First-principles data

formula & case & theory & remark & barrier height from the separately adsorbed reactants [eV] \\
\hline
reaction Ru(Me-amd)2(CO)2* + O* → Ru(Me-amd)2(CO)* + CO2* on Ru(0001) & Me-amd: N,N'-dimethylacetamidinate & r2SCAN+rVV10//rev-vdW-DF2 & the same calculation in rev-vdW-DF2 missed its lab check; the saddle is only one stage's, and another may be higher; a lower path, on which other bonds change too, may exist; the barrier may be far too high, as the path may not begin at the reactant's lowest pose; DFT didn't follow the whole path & 2.39 \\
reaction Rh(EtCp)(chd)* + O* → Rh(chd)* + cyclo[C(CH2CH3)CH(O)CHCHCH]* on Rh(100) & chd: 1,3-cyclohexadiene & r2SCAN+rVV10//rev-vdW-DF2 & the same calculation in rev-vdW-DF2 missed its lab check; the path may rise further; only an estimate, as no saddle converged & 0.59 \\
reaction Zr(C2H5)Cp2Cl* + H* → ZrCp2Cl* + C2H6* on Al-terminated D023-ZrAl3(110) & - & optB88-vdW//rev-vdW-DF2 & the same calculation in rev-vdW-DF2 missed its lab check; a lower minimum lies just before the saddle & 0.67 \\
the reaction Ni(CH2CHCH2)2* + H* → Ni(CH2CHCH2)* + CH3CHCH2* on Ni-terminated δ-Ni2Si(100) (axes b < a < c) & - & RPBE//rev-vdW-DF2 & the barrier may be far too high, as the path may not begin at the reactant's lowest pose & 0.84 \\
the reaction WO(C2H5)F3* + H* → WOF3* + C2H6* on W(110) & - & r2SCAN+rVV10//rev-vdW-DF2 & the same calculation in rev-vdW-DF2 missed its lab check & 1.29 \\
*RuCl₄ + *AlH₃ → *AlH₃Cl + *RuCl₃ on the mixed Al/Ru-terminated RuAl(110) surface & - & RPBE//rev-vdW-DF2 & only an estimate, as no saddle converged; further bonds break past the saddle & 1.24 \\
reaction of adsorbed SiF with adsorbed H to form adsorbed HF and adsorbed Si on platinum (111) & - & RPBE//rev-vdW-DF2 & - & 2.13 \\
reaction Mo(CH2CHCH2)Cp(CO)2* + H* → MoCp(CO)2* + CH3CHCH2* on Mo(321) & - & r2SCAN+rVV10//rev-vdW-DF2 & the same calculation in rev-vdW-DF2 missed its lab check; an adsorbate's ring lies on the surface, and has nearly left its metal; the saddle is only one stage's, and another may be higher; the barrier may be far too high, as the path may not begin at the reactant's lowest pose; DFT didn't follow the whole path & 1.56 \\